1. W4S4Te3Se in Cm: HSE06+D3(BJ) (remark: doubtful: it includes the strain energy of another functional's geometry) formation energy referenced to the P-6m2 phases of WSSe and WSTe 2.373 meV atom⁻¹